Calculated properties

Compound; Space group; Theory; Remark; Result
orthorhombic VTaSiGe; Pmmm; PET-OMAD-S (machine-learned potential); without LO-TO splitting; ω_max(Γ) 371 cm⁻¹
tetragonal VMnAs; P4/nmm; PBE; doubtful; electronic density of states near the Fermi level (within about 0.2 eV) 1.066 states/eV per atom